| formula | symmetry | system | functional | result |
|---|---|---|---|---|
| WN₂ | P6₃/mmc, #194 | - | PBE | lowest optical phonon frequency at Γ (imaginary shown as negative) 120.9 cm⁻¹; mean clamped-ion dielectric constant 14.13; polarization-averaged long-wavelength refractive index 3.759 |
| wurtzite AlAs | P6₃mc, #186 | - | MACE-MPA-0 (machine-learned potential) | lowest optical phonon frequency at Γ (imaginary shown as negative) 86.01 cm⁻¹ |
| C11b WSi₂ | - | +1% [001] uniaxial strain | PBEsol | lowest optical phonon frequency at Γ (imaginary shown as negative) 261.6 cm⁻¹ |
| CdZnSSe | P3m1, #156 | - | PBEsol | lowest optical phonon frequency at Γ (imaginary shown as negative) 46.49 cm⁻¹ |
| 2H delafossite YCuO₂ | - | - | PBE | lowest optical phonon frequency at Γ (imaginary shown as negative) 38.35 cm⁻¹; mean clamped-ion dielectric constant 4.869 |
| Y₂Lu₅GaN₈ | P4/mmm, #123 | - | PET-OMat-S (machine-learned potential) | lowest optical phonon frequency at Γ (imaginary shown as negative) -197.9 cm⁻¹ |
| InBPAs | R3m, #160 | - | PET-OMat-S (machine-learned potential) | lowest optical phonon frequency at Γ (imaginary shown as negative) 77.40 cm⁻¹ |
| ZrCo₆Ge₃Si₃ | P6̄m2, #187 | - | SevenNet-l3i5 (machine-learned potential) | lowest optical phonon frequency at Γ (imaginary shown as negative) -37.08 cm⁻¹ |
| Cd₂InAlO₅ | P6₃/mmc, #194 | - | MACE-MPA-0 (machine-learned potential) | lowest optical phonon frequency at Γ (imaginary shown as negative) 21.41 cm⁻¹ |
| Li₅TiNAs₂ | P4/mmm, #123 | - | MACE-MPA-0 (machine-learned potential) | lowest optical phonon frequency at Γ (imaginary shown as negative) -284.1 cm⁻¹ |
| Co₅Ni₃SiGe₃ | P3m1, #156 | - | PET-OMat-S (machine-learned potential) | lowest optical phonon frequency at Γ (imaginary shown as negative) 66.84 cm⁻¹ |
| Sr₂HfSnO₆ | Fm3̄m, #225 | - | PBEsol | lowest optical phonon frequency at Γ (imaginary shown as negative) -165.7 cm⁻¹ |